Relaxed structures from a DFT study of atomic Cl adsorbed on Al/Ni-terminated NiAl(110) precovered with 7.5 AlCl per nm²

They can include metastable forms and reference structures, such as a clean host or a free molecule. Learned potentials proposed many of the starting structures, and made any amorphous part.

A slab (Al39Cl8Ni32), relaxed in rev-vdW-DF2 with the first 32 atoms held:
79
Lattice="9.9787 0 0 -3.3262 9.408 0 0 0 22.5" pbc="T T F"
Ni 0 0 6
Al 2.495 0 6
Ni 4.989 0 6
Al 7.484 0 6
Al -0.832 2.352 6
Ni 1.663 2.352 6
Al 4.158 2.352 6
Ni 6.652 2.352 6
Ni -1.663 4.704 6
Al 0.832 4.704 6
Ni 3.326 4.704 6
Al 5.821 4.704 6
Al -2.495 7.056 6
Ni 0 7.056 6
Al 2.495 7.056 6
Ni 4.989 7.056 6
Al 0.832 1.176 8.037
Ni 3.326 1.176 8.037
Al 5.821 1.176 8.037
Ni 8.316 1.176 8.037
Ni 0 3.528 8.037
Al 2.495 3.528 8.037
Ni 4.989 3.528 8.037
Al 7.484 3.528 8.037
Al -0.832 5.88 8.037
Ni 1.663 5.88 8.037
Al 4.158 5.88 8.037
Ni 6.653 5.88 8.037
Ni -1.663 8.232 8.037
Al 0.832 8.232 8.037
Ni 3.326 8.232 8.037
Al 5.821 8.232 8.037
Ni 5 0.016 10.024
Al 7.504 0.028 10.042
Ni 1.666 2.341 10.036
Ni 8.304 4.704 10.036
Al 2.481 7.037 10.046
Ni 5 7.072 10.025
Ni 6.639 2.331 10.058
Al -0.825 2.362 10.08
Al 4.152 2.353 10.112
Al 0.825 4.696 10.081
Ni 3.349 4.712 10.066
Al 5.818 4.701 10.109
Al -2.492 7.051 10.111
Ni 0 7.08 10.066
Al -0.833 9.405 10.109
Ni 6.637 9.388 10.058
Ni 3.34 8.253 11.933
Al 0.796 1.184 12.015
Al 2.466 3.539 12.023
Al 7.502 3.498 12.016
Al -0.812 5.857 12.023
Al 5.756 1.185 12.1
Ni 1.665 5.883 12.085
Al 4.195 5.927 12.104
Al 5.85 8.175 12.1
Al 0.862 8.283 12.103
Ni 8.316 1.179 12.204
Ni 3.209 1.219 12.263
Ni 0.039 3.584 12.343
Ni 4.94 3.555 12.336
Ni 6.731 5.784 12.263
Ni -1.623 8.196 12.334
Al 4.045 9.251 13.907
Al 9.107 2.296 14.124
Al 2.195 0.109 14.204
Al 3.906 2.501 14.2
Al 6.023 4.459 14.205
Al -2.271 6.87 14.198
Al 0.845 4.724 14.252
Cl 2.153 6.559 14.476
Cl 0.441 1.027 15.592
Cl 7.476 3.116 15.594
Cl 3.847 0.665 15.73
Cl 2.428 3.646 15.662
Cl -0.695 5.866 15.659
Cl 5.997 6.204 15.729
Cl 3.904 9.055 16.015
